Ca<sub>4</sub>Ag<sub>2</sub>BiSbS<sub>8</sub> [C2/m] was studied in TM (remark: doubtful: it includes the strain energy of another functional's geometry), where its mixing enthalpy with respect to P2/m Ca<sub>2</sub>AgBiS<sub>4</sub> and P2/m Ca<sub>2</sub>AgSbS<sub>4</sub> equals 0.714 meV/atom.